crystal	system	method	remark	result
tetragonal (P42/nmc) Hf0.5Zr0.5O2 with Gd on 6.25% of the cation sites and compensating vacancies on 1.56% of the O sites	clamped to the polar phase's (001) plane at +1% biaxial strain, in its own lowest orientation, one quasi-random Hf15Zr15Gd2O63 cell	r²SCAN+rVV10	the tetragonal cell is distorted, and is tetragonal only on average	effective CN of Gd 7.5; average bond distance of Gd to its bonded neighbors 2.359 Å; effective CN of Hf 6.3; average bond distance of Hf to its bonded neighbors 2.129 Å; effective CN of Zr 6.1; average bond distance of Zr to its bonded neighbors 2.135 Å
(Gd, Ge)-codoped ZrO2 in the antipolar Pbca structure (6.25% and 3.12% cation substitution, respectively, with compensating vacancies at 1.56% of O sites)	stress-free, one quasi-random Zr29Gd2GeO63 cell	r²SCAN+rVV10	-	effective CN of Gd 6.8; average bond distance of Gd to its bonded neighbors 2.302 Å; effective CN of Zr 6.6; average bond distance of Zr to its bonded neighbors 2.143 Å; effective CN of Ge 5.7; average bond distance of Ge to its bonded neighbors 1.921 Å
polar orthorhombic (Pca21) Hf0.5Zr0.5O2 with Gd on 3.12% of the cation sites and F on 1.56% of the anion sites	stress-free, one quasi-random Zr16Hf15GdO63F cell	r²SCAN+rVV10	-	effective CN of Gd 6.9; average bond distance of Gd to its bonded neighbors 2.276 Å; effective CN of Hf 6.8; average bond distance of Hf to its bonded neighbors 2.134 Å; effective CN of Zr 6.7; average bond distance of Zr to its bonded neighbors 2.146 Å
O-deficient, Gd-doped monoclinic ZrO2 (P21/c), 12.5% of cation sites holding Gd and 3.12% of O sites empty for charge neutrality	clamped to the polar phase's (001) plane at 0% biaxial strain, in its own lowest orientation, one quasi-random Zr28Gd4O62 cell	r²SCAN+rVV10	-	effective CN of Gd 6.7; average bond distance of Gd to its bonded neighbors 2.313 Å; effective CN of Zr 6.5; average bond distance of Zr to its bonded neighbors 2.135 Å; effective CN of O 3.3; average bond distance of O to its bonded neighbors 2.148 Å
(Gd, Sc)-codoped HfO2 in the antipolar Pbca structure (3.12% and 3.12% cation substitution, respectively, with compensating vacancies at 1.56% of O sites)	stress-free, one quasi-random Hf30GdScO63 cell	r²SCAN+rVV10	-	effective CN of Gd 6.9; average bond distance of Gd to its bonded neighbors 2.333 Å; effective CN of Hf 6.7; average bond distance of Hf to its bonded neighbors 2.126 Å; effective CN of Sc 6.8; average bond distance of Sc to its bonded neighbors 2.170 Å
O-deficient, Gd-doped monoclinic Hf0.5Zr0.5O2 (P21/c), 12.5% of cation sites holding Gd and 3.12% of O sites empty for charge neutrality	clamped to the polar phase's (111) plane at +2% biaxial strain, in its own lowest orientation, one quasi-random Hf14Zr14Gd4O62 cell	r²SCAN+rVV10	-	effective CN of Gd 6.7; average bond distance of Gd to its bonded neighbors 2.312 Å; effective CN of Hf 6.5; average bond distance of Hf to its bonded neighbors 2.117 Å; effective CN of Zr 6.5; average bond distance of Zr to its bonded neighbors 2.135 Å
monoclinic (P21/c) HfO2 with Gd on 6.25% of the cation sites and compensating vacancies on 1.56% of the O sites	clamped to the polar phase's (001) plane at +1% biaxial strain, in its own lowest orientation, one quasi-random Hf30Gd2O63 cell	r²SCAN+rVV10	-	effective CN of Gd 6.8; average bond distance of Gd to its bonded neighbors 2.297 Å; effective CN of Hf 6.6; average bond distance of Hf to its bonded neighbors 2.130 Å; effective CN of O 3.4; average bond distance of O to its bonded neighbors 2.136 Å
Gd-substituted polar orthorhombic ZrO2 with Gd on 6.25% of cation sites and 1.56% of the O sites vacant to compensate it	(111) film at -1% biaxial strain, one quasi-random Zr30Gd2O63 cell	r²SCAN+rVV10	-	effective CN of Gd 7.0; average bond distance of Gd to its bonded neighbors 2.320 Å; effective CN of Zr 6.6; average bond distance of Zr to its bonded neighbors 2.137 Å; effective CN of O 3.4; average bond distance of O to its bonded neighbors 2.143 Å
polar orthorhombic (Pca21) ZrO2 with Gd on 6.25% of the cation sites, Si on 3.12% of the cation sites and compensating vacancies on 1.56% of the O sites	stress-free, one quasi-random Zr29Gd2SiO63 cell	r²SCAN+rVV10	-	effective CN of Gd 6.7; average bond distance of Gd to its bonded neighbors 2.297 Å; effective CN of Zr 6.5; average bond distance of Zr to its bonded neighbors 2.139 Å; effective CN of Si 4.0; average bond distance of Si to its bonded neighbors 1.679 Å
Gd-substituted polar orthorhombic HfO2 with Gd on 12.5% of cation sites and 3.12% of the O sites vacant to compensate it	(001) film at -2% biaxial strain, one quasi-random Hf28Gd4O62 cell	r²SCAN+rVV10	-	effective CN of Gd 6.8; average bond distance of Gd to its bonded neighbors 2.301 Å; effective CN of Hf 6.6; average bond distance of Hf to its bonded neighbors 2.111 Å; effective CN of O 3.4; average bond distance of O to its bonded neighbors 2.124 Å
Hf0.5Zr0.5O2 in the tetragonal P42/nmc phase with 12.5% gadolinium and 12.5% tantalum substitution on the cation sublattice	stress-free, one quasi-random Hf12Zr12Gd4Ta4O64 cell	r²SCAN+rVV10	-	effective CN of Gd 7.8; average bond distance of Gd to its bonded neighbors 2.343 Å; effective CN of Hf 6.8; average bond distance of Hf to its bonded neighbors 2.148 Å; effective CN of Zr 6.6; average bond distance of Zr to its bonded neighbors 2.149 Å
polar orthorhombic (Pca21) HfO2 with Gd on 6.25% of the cation sites and Ta on 6.25% of the cation sites	stress-free, one quasi-random Hf28Gd2Ta2O64 cell	r²SCAN+rVV10	-	effective CN of Gd 6.8; average bond distance of Gd to its bonded neighbors 2.285 Å; effective CN of Hf 6.7; average bond distance of Hf to its bonded neighbors 2.132 Å; effective CN of Ta 6.6; average bond distance of Ta to its bonded neighbors 2.045 Å
HfO2:Gd,Sc (P21/c monoclinic), Gd on 6.25% and Sc on 6.25% of cation sites, compensating vacancies on 3.12% of O sites	stress-free, one quasi-random Hf28Gd2Sc2O62 cell	r²SCAN+rVV10	-	effective CN of Gd 6.7; average bond distance of Gd to its bonded neighbors 2.299 Å; effective CN of Hf 6.6; average bond distance of Hf to its bonded neighbors 2.121 Å; effective CN of Sc 5.8; average bond distance of Sc to its bonded neighbors 2.107 Å
Hf0.5Zr0.5O2 in the polar orthorhombic Pca2_1 structure with Gd replacing 12.5% and Ce replacing 6.25% of the cations, charge-balanced by vacancies on 3.12% of the O sites	stress-free, one quasi-random Hf13Zr13Gd4Ce2O62 cell	r²SCAN+rVV10	the polar phase is strongly distorted; a more distorted form of the stress-free polar phase is lower	effective CN of Gd 7.2; average bond distance of Gd to its bonded neighbors 2.340 Å; effective CN of Hf 6.6; average bond distance of Hf to its bonded neighbors 2.134 Å; effective CN of Zr 6.4; average bond distance of Zr to its bonded neighbors 2.138 Å
Gd,Ta co-doped antipolar orthorhombic Pbca Hf0.5Zr0.5O2 with 3.12% Gd and 3.12% Ta on the cation sites	stress-free, one quasi-random Hf15Zr15GdTaO64 cell	r²SCAN+rVV10	-	effective CN of Gd 6.9; average bond distance of Gd to its bonded neighbors 2.290 Å; effective CN of Hf 6.8; average bond distance of Hf to its bonded neighbors 2.136 Å; effective CN of Zr 6.8; average bond distance of Zr to its bonded neighbors 2.147 Å
tetragonal (P42/nmc) ZrO2 with Gd on 12.5% of the cation sites and compensating vacancies on 3.12% of the O sites	stress-free, one quasi-random Zr28Gd4O62 cell	r²SCAN+rVV10	-	effective CN of Gd 7.8; average bond distance of Gd to its bonded neighbors 2.361 Å; effective CN of Zr 6.7; average bond distance of Zr to its bonded neighbors 2.154 Å; effective CN of O 3.5; average bond distance of O to its bonded neighbors 2.173 Å
tetragonal (P42/nmc) ZrO2 with Gd on 3.12% of the cation sites and Nb on 3.12% of the cation sites	stress-free, one quasi-random Zr30GdNbO64 cell	r²SCAN+rVV10	-	effective CN of Gd 7.7; average bond distance of Gd to its bonded neighbors 2.326 Å; effective CN of Zr 6.6; average bond distance of Zr to its bonded neighbors 2.154 Å; effective CN of Nb 4.2; average bond distance of Nb to its bonded neighbors 1.918 Å
gadolinium- and niobium-codoped HfO2, space group Pbcn (No. 60), cation-site fractions 6.25% Gd and 6.25% Nb	stress-free, one quasi-random Hf28Gd2Nb2O64 cell	r²SCAN+rVV10	-	effective CN of Gd 5.8; average bond distance of Gd to its bonded neighbors 2.257 Å; effective CN of Hf 5.8; average bond distance of Hf to its bonded neighbors 2.080 Å; effective CN of Nb 5.5; average bond distance of Nb to its bonded neighbors 1.982 Å
polar orthorhombic (Pca21) Hf0.5Zr0.5O2 with Gd on 3.12% of the cation sites, Ga on 3.12% of the cation sites and compensating vacancies on 1.56% of the O sites	stress-free, one quasi-random Hf15Zr15GdGaO63 cell	r²SCAN+rVV10	-	effective CN of Gd 6.8; average bond distance of Gd to its bonded neighbors 2.290 Å; effective CN of Hf 6.7; average bond distance of Hf to its bonded neighbors 2.132 Å; effective CN of Zr 6.6; average bond distance of Zr to its bonded neighbors 2.140 Å
Hf0.5Zr0.5O2 in the polar orthorhombic Pca2_1 structure with Gd replacing 6.25% and Sc replacing 6.25% of the cations, charge-balanced by vacancies on 3.12% of the O sites	stress-free, one quasi-random Hf14Zr14Gd2Sc2O62 cell	r²SCAN+rVV10	the polar phase is strongly distorted	effective CN of Gd 7.5; average bond distance of Gd to its bonded neighbors 2.353 Å; effective CN of Hf 6.6; average bond distance of Hf to its bonded neighbors 2.128 Å; effective CN of Zr 6.5; average bond distance of Zr to its bonded neighbors 2.138 Å
Hf0.5Zr0.5O2 in the polar orthorhombic Pca2_1 structure with Y replacing 3.12% and Gd replacing 3.12% of the cations, charge-balanced by vacancies on 1.56% of the O sites	stress-free, one quasi-random Hf15Zr15YGdO63 cell	r²SCAN+rVV10	-	effective CN of Gd 6.1; average bond distance of Gd to its bonded neighbors 2.291 Å; effective CN of O 3.4; average bond distance of O to its bonded neighbors 2.140 Å
O-deficient, Gd-doped monoclinic HfO2 (P21/c), 6.25% of cation sites holding Gd and 1.56% of O sites empty for charge neutrality	stress-free, one quasi-random Hf30Gd2O63 cell	r²SCAN+rVV10	-	effective CN of Gd 6.8; average bond distance of Gd to its bonded neighbors 2.290 Å; effective CN of Hf 6.6; average bond distance of Hf to its bonded neighbors 2.123 Å; effective CN of O 3.4; average bond distance of O to its bonded neighbors 2.130 Å
(Gd, Ti)-codoped Hf0.5Zr0.5O2 in the antipolar Pbca structure (6.25% and 3.12% cation substitution, respectively, with compensating vacancies at 1.56% of O sites)	stress-free, one quasi-random Zr15Hf14Gd2TiO63 cell	r²SCAN+rVV10	-	effective CN of Gd 6.8; average bond distance of Gd to its bonded neighbors 2.298 Å; effective CN of Hf 6.6; average bond distance of Hf to its bonded neighbors 2.128 Å; effective CN of Zr 6.7; average bond distance of Zr to its bonded neighbors 2.145 Å
HfO2 in the polar orthorhombic Pca2_1 structure with Gd replacing 12.5% and Ge replacing 6.25% of the cations, charge-balanced by vacancies on 3.12% of the O sites	stress-free, one quasi-random Hf26Gd4Ge2O62 cell	r²SCAN+rVV10	-	effective CN of Gd 6.7; average bond distance of Gd to its bonded neighbors 2.316 Å; effective CN of Hf 6.4; average bond distance of Hf to its bonded neighbors 2.121 Å; effective CN of Ge 4.5; average bond distance of Ge to its bonded neighbors 1.826 Å
tetragonal (P42/nmc) Hf0.5Zr0.5O2 with Gd on 3.12% of the cation sites, Sc on 3.12% of the cation sites and compensating vacancies on 1.56% of the O sites	stress-free, one quasi-random Hf15Zr15GdScO63 cell	r²SCAN+rVV10	-	effective CN of Gd 7.8; average bond distance of Gd to its bonded neighbors 2.344 Å; effective CN of Hf 6.6; average bond distance of Hf to its bonded neighbors 2.140 Å; effective CN of Zr 6.8; average bond distance of Zr to its bonded neighbors 2.156 Å
Gd-substituted polar orthorhombic Hf0.5Zr0.5O2 with Gd on 12.5% of cation sites and 3.12% of the O sites vacant to compensate it	stress-free, one quasi-random Hf14Zr14Gd4O62 cell	r²SCAN+rVV10	-	effective CN of Gd 6.8; average bond distance of Gd to its bonded neighbors 2.320 Å; effective CN of Hf 6.5; average bond distance of Hf to its bonded neighbors 2.122 Å; effective CN of Zr 6.6; average bond distance of Zr to its bonded neighbors 2.143 Å
(Gd, Si)-codoped Hf0.5Zr0.5O2 in the antipolar Pbca structure (12.5% and 6.25% cation substitution, respectively, with compensating vacancies at 3.12% of O sites)	stress-free, one quasi-random Hf13Zr13Gd4Si2O62 cell	r²SCAN+rVV10	-	effective CN of Gd 6.7; average bond distance of Gd to its bonded neighbors 2.322 Å; effective CN of Hf 6.5; average bond distance of Hf to its bonded neighbors 2.120 Å; effective CN of Zr 6.4; average bond distance of Zr to its bonded neighbors 2.140 Å
polar orthorhombic (Pca21) Hf0.5Zr0.5O2 with Gd on 12.5% of the cation sites and Nb on 12.5% of the cation sites	stress-free, one quasi-random Hf12Zr12Gd4Nb4O64 cell	r²SCAN+rVV10	-	effective CN of Gd 6.7; average bond distance of Gd to its bonded neighbors 2.286 Å; effective CN of Hf 6.7; average bond distance of Hf to its bonded neighbors 2.134 Å; effective CN of Zr 6.7; average bond distance of Zr to its bonded neighbors 2.146 Å